{"formula": "β-Si3N4(0001) with 6.0 OH and 6.0 NH per nm², carrying the product of O-H* + Mo(PhEt)2 → O-Mo(PhEt)(PhEt·H)*", "case": "reaction Mo(PhEt)(PhEt·H)* + H2 → MoH(PhEt)(PhEt·H)* + H* (with that H on an atom that held the fragment), 1.50 nm² supercell, gas pressure 10 Pa", "xc": "transition-state theory on optB88-vdW//r2SCAN+rVV10", "remark": "not checked against measurements; a lower path may exist; the reference surface relaxed to a lower form; the slab has a lower form; the surface rearranged as it relaxed", "activation energy of the reaction from the adsorbed state, from the local Arrhenius slope at 250 °C [eV]": 0.90, "log10 of the first-order rate constant for reaction of the adsorbed species, in s⁻¹, at 250 °C": 2.1, "log10 of forward reaction events per site per second at 250 °C, disregarding the reverse reaction": -5.4}
{"formula": "bare tungsten(110)", "case": "reaction C2H5S2* → C2H5S* + S* at a full inhibitor layer of 1,2-ethanedithiol (bound by ethanedithiol → C2H5S2* + ½ H2; 3.4 per nm²), surface cell area 1.48 nm²", "xc": "r2SCAN+rVV10", "d_TS(S–C) of the bond cleaved in the reaction [Å]": 2.22, "lower bound on the imaginary frequency of the transition state [1/cm]": 330, "zero-point energy (ZPE) correction to the activation barrier [eV]": -0.06}
{"formula": "wurtzite-phase ZnO(0001) hydroxylated to a coverage of 5.6 bridge-bonded OH per nm²", "case": "reaction O-H* + Hf(NMe2)4 → O-Hf(NMe2)3* + HNMe2 (Hf(NMe2)4 = tetrakis(dimethylamido)hafnium) at a full inhibitor layer of aniline (bound by aniline + OH* → C6H6N* + H2O; 4.9 per nm²), surface cell area 1.44 nm²", "xc": "rev-vdW-DF2//r2SCAN+rVV10", "remark": "not checked against measurements; from a constrained structure, not a true saddle; the polar slab has an unscreened field", "apparent activation energy relative to the separated reactants [eV]": 6.27, "ΔE‡ (from the adsorbed state) [eV]": 6.86, "change in transition-state energy due to the inhibitor (inhibited − uninhibited, most favorable site on each) [eV]": 8.77}
{"formula": "amorphous HfO2 surface with 6.7 F atoms per nm²", "case": "Mo(CO)6 adsorbed, surface cell area 1.19 nm²", "xc": "r2SCAN+rVV10", "remark": "includes a rearrangement of the surface; one patch of a glass that a learned potential made; the slab has a lower form", "change in the surface-normal dipole moment per cell on adsorption, positive if its positive end is on the vacuum side [e Å]": 0.44, "zero-point energy correction to the adsorption energy [eV]": 0.03, "entropy change on adsorption (harmonic approximation, 250 °C, 1 bar) [J/(mol K)]": -185}
{"formula": "O-precovered Ru(0001) (θ = 0.25 ML, hcp hollows, 2×2 structure)", "case": "bis(ethylcyclopentadienyl)ruthenium adsorbed on a full inhibitor layer of (dimethylamino)trimethylsilane (bound by SiMe3(NMe2) → SiC3H9* + C2H6N*; 1.1 per nm²), surface cell area 1.76 nm²", "xc": "rev-vdW-DF2//r2SCAN+rVV10", "remark": "not checked against measurements", "adsorption energy of the intact molecule, negative when bound [eV]": -0.83}
{"formula": "(2×1)-reconstructed Si(100) with each dimer capped by one OH and one H (OH groups all on the same side of the row)", "case": "bis(cyclopentadienyl)ruthenium adsorbed, surface cell area 1.18 nm²", "xc": "r2SCAN+rVV10", "change in the surface-normal dipole moment per cell on adsorption, positive if its positive end is on the vacuum side [e Å]": 0.38, "zero-point energy correction to the adsorption energy [eV]": 0.04, "entropy change on adsorption (harmonic approximation, 250 °C, 1 bar) [J/(mol K)]": -165}
{"formula": "TiN(111), with a full layer of O in the places of the next N, and H on one O in three", "case": "Mo(C6H6)2 adsorbed, 0.93 nm² cell, gas at 10 Pa", "xc": "transition-state theory on r2SCAN+rVV10", "remark": "not checked against measurements; a structure isn't fully relaxed", "lg θ_eq for molecular adsorption at 250 °C, with no reactions considered": -3.9}
{"formula": "bare Co(0001)", "case": "reaction MoO2Cl2 → MoOCl2* + O* at a full inhibitor layer of butylphosphonic acid (bound by BuPO3H2 → PC4H10O3* + ½ H2; 5.4 per nm²), 1.47 nm² cell", "xc": "rev-vdW-DF2//r2SCAN+rVV10", "remark": "not checked against measurements; a higher saddle may lie on the way; an unconfirmed saddle; the inhibitors move aside, over an unknown barrier; the top may be a constrained point on the way into the layer", "apparent activation energy relative to the separated reactants [eV]": 4.01, "ΔE‡ (from the adsorbed state) [eV]": 4.38, "change in transition-state energy due to the inhibitor (inhibited − uninhibited, most favorable site on each) [eV]": 5.48}
{"formula": "methylated amorphous SiO2 (a model of SiOCH), with 2.8 Si-CH3 and 1.4 OH per nm²", "case": "reaction CoCp(CO)2 → Co(C5H5)(CO)* + CO (CoCp(CO)2 = dicarbonyl(cyclopentadienyl)cobalt) at a full inhibitor layer of acetic acid (bound by AcOH + OH* → C2H3O2* + H2O; 0.7 per nm²), 1.45 nm² cell", "xc": "HSE06-D3(BJ)//r2SCAN+rVV10", "remark": "not checked against measurements; its electronic state is in doubt; one patch of a glass that a learned potential made; the slab may have a lower form", "apparent activation energy relative to the separated reactants [eV]": 1.09, "ΔE‡ (from the adsorbed state) [eV]": 1.86, "change in transition-state energy due to the inhibitor (inhibited − uninhibited, most favorable site on each) [eV]": 0.02}
{"formula": "disordered RuO2 layer on Ru(0001), with 3.8 OH per nm² (a model of ruthenium's native oxide)", "case": "reaction O-H* + Hf(NEtMe)4 → O-Hf(NEtMe)3* + HNEtMe (Hf(NEtMe)4 = tetrakis(ethylmethylamido)hafnium), 1.57 nm² cell", "xc": "r2SCAN+rVV10", "remark": "a structure isn't fully relaxed; one patch of a glass that a learned potential made", "net Bader charge of the reacting H atom at the TS [e]": 0.58, "net Bader charge of the reacting Hf atom at the TS [e]": 2.53, "net Bader charge of the reacting N atom at the TS [e]": -1.21}
{"formula": "amorphous WO3 with 4.1 OH per nm² (a model of tungsten's native oxide), carrying the product of Ru(PhEt)(Et-chd) → Ru(PhEt)* + Et-chd", "case": "H2 adsorbed, 1.46 nm² cell, gas at 10 Pa", "xc": "transition-state theory on HSE06-D3(BJ)//r2SCAN+rVV10", "remark": "not checked against measurements; one patch of a glass that a learned potential made; the precursor's own reaction is doubtful", "lg θ_eq for molecular adsorption at 250 °C, with no reactions considered": -7.7}
{"formula": "bare copper(111)", "case": "reaction Co(CO)3(NO) → Co(CO)2(NO)* + CO* at a full inhibitor layer of aniline (bound by aniline → C6H6N* + ½ H2; 5.4 per nm²), less one molecule per cell,, 1.48 nm² supercell, gas pressure 10 Pa", "xc": "transition-state theory on rev-vdW-DF2//r2SCAN+rVV10", "remark": "not checked against measurements; the product can fall back, so it assumes a further step that takes 1 s; the top may be a constrained point on the way into the layer; with estimated vibrations", "log10 of the net rate per site in s⁻¹ at 150 °C, ignoring competing reactions": -29.1, "log10 of the net rate per site in s⁻¹ at 250 °C, ignoring competing reactions": -26.0, "log10 of the net rate per site in s⁻¹ at 350 °C, ignoring competing reactions": -23.9}
{"formula": "bare cubic TaN(100), distorted", "case": "reaction Hf(NMe2)4 → C8H23HfN4* + H* (by C-H scission, on the surface's metal atoms; Hf(NMe2)4 = tetrakis(dimethylamido)hafnium) at a full inhibitor layer of 3-hexyne (bound by hexyne → C6H9* + ½ H2; 3.2 per nm²), 1.54 nm² cell", "xc": "r2SCAN+rVV10", "remark": "the ideal slab's distortion is peculiar to this cell", "reacting C-H distance at the transition state [Å]": 1.76, "reacting H-Ta distance at the transition state [Å]": 2.01, "reacting C-Ta distance at the transition state [Å]": 4.58}
{"formula": "uncovered WC(0001) terminated by W", "case": "reaction MoO2Cl2 → MoOCl* + O* + Cl* (in which further bonds part too), 0.88 nm² supercell, gas pressure 10 Pa", "xc": "transition-state theory on rev-vdW-DF2//r2SCAN+rVV10", "remark": "this method missed its lab check on sticking probabilities; a bond of the adsorbed molecule is much longer than in the gas; a lower path may exist; a lower, reacted state exists; a structure isn't fully relaxed; other bonds change too; with estimated vibrations", "log10 of the net rate per site in s⁻¹ at 150 °C, ignoring competing reactions": 0.4, "log10 of the net rate per site in s⁻¹ at 250 °C, ignoring competing reactions": 2.7, "log10 of the net rate per site in s⁻¹ at 350 °C, ignoring competing reactions": 3.9, "log10 of the net rate per site in s⁻¹ at 450 °C, ignoring competing reactions": 4.1}
{"formula": "amorphous Al2O3 with 7.2 OH per nm²", "case": "reaction O-H* + MoO2Cl2 → O-MoO2Cl* + HCl at a full inhibitor layer of (dimethylamino)dimethyl(octyl)silane (bound by SiMe2(nOct)(NMe2) + H* → SiC10H23* + C2H7N; 2.7 per nm²), less one molecule per cell,, 1.11 nm² cell", "xc": "r2SCAN+rVV10", "remark": "not checked against measurements; one patch of a glass that a learned potential made; the slab has a lower form; the top may be a constrained point on the way into the layer", "apparent activation energy relative to the separated reactants [eV]": -0.39}
{"formula": "bare TiSi2 (C54) (001)", "case": "H2O adsorbed on a full inhibitor layer of ethanol (bound by EtOH → C2H5O* + H*; 5.1 per nm²), surface cell area 1.57 nm²", "xc": "r2SCAN+rVV10", "remark": "the reference surface relaxed to a lower form; the slab has a lower form", "change in the surface-normal dipole moment per cell on adsorption, positive if its positive end is on the vacuum side [e Å]": -0.23, "change in work function upon adsorption [eV]": 0.27, "zero-point energy correction to the adsorption energy [eV]": 0.09, "entropy change on adsorption (harmonic approximation, 250 °C, 1 bar) [J/(mol K)]": -136}
{"formula": "model of the native oxide film on cobalt, wurtzite CoO(0001) with bridging OH at a surface density of 5.7 nm⁻²", "case": "reaction OH* + EtOH → OEt* + H2O (EtOH = ethanol), 1.40 nm² supercell, gas pressure 10 Pa", "xc": "transition-state theory on HSE06-D3(BJ)//r2SCAN+rVV10", "remark": "r2SCAN+rVV10 missed its lab check on sticking probabilities; an upper limit; no saddle was found", "log10 of the probability of reaction per gas-surface collision at 250 °C": 0.0}
{"formula": "H-covered Si0.5Ge0.5(100)-(2×1) in which both atoms of every dimer carry one H each", "case": "reaction Si-H* + MoOCl4 → Si-(MoOCl4·H)*, surface cell area 1.22 nm²", "xc": "r2SCAN+rVV10", "remark": "one random arrangement of the alloy", "product-state length of the newly formed H–Mo bond [Å]": 1.66, "product-state length of the newly formed O–Si bond [Å]": 1.67}
{"formula": "amorphous MoO3 slab with a surface OH density of 4.1 per nm², modeling the native oxide on molybdenum", "case": "reaction C4H9S* + H2 → BuSH + H* at a full inhibitor layer of butanethiol (bound by BuSH + OH* → C4H9S* + H2O; 4.1 per nm²), surface cell area 1.46 nm²", "xc": "r2SCAN+rVV10", "remark": "one patch of a glass that a learned potential made", "zero-point energy correction to the transition-state energy relative to the separated reactants [eV]": 0.11}
{"formula": "bare molybdenum(110)", "case": "MoO2Cl2 adsorbed on a full inhibitor layer of butyltrihydroxysilane (bound by Si(nBu)(OH)3 → SiC4H11O3* + ½ H2; 5.2 per nm²), 1.54 nm² supercell, gas pressure 10 Pa", "xc": "transition-state theory on rev-vdW-DF2//r2SCAN+rVV10", "remark": "not checked against measurements; the adsorbed precursor is ionized, so this holds only at about one per cell; the reference layer relaxed to a lower form; with estimated vibrations", "lg θ_eq for molecular adsorption at 400 °C, with no reactions considered": -7.2}
{"formula": "NiAl (110), bare", "case": "reaction MoO2Cl2 → MoOCl2* + O* at a full inhibitor layer of aniline (bound by aniline → C6H6N* + ½ H2; 4.3 per nm²), 0.92 nm² supercell, gas pressure 10 Pa", "xc": "transition-state theory on optB88-vdW//r2SCAN+rVV10", "remark": "not checked against measurements; from a constrained structure, not a true saddle; the inhibitors move aside, over an unknown barrier; the top may be a constrained point on the way into the layer; with estimated vibrations", "log10 of the net rate per site in s⁻¹ at 250 °C, ignoring competing reactions": -10.2, "log10 of the net rate per site in s⁻¹ at 400 °C, ignoring competing reactions": -8.0, "log10 of the net rate per site in s⁻¹ at 550 °C, ignoring competing reactions": -7.2}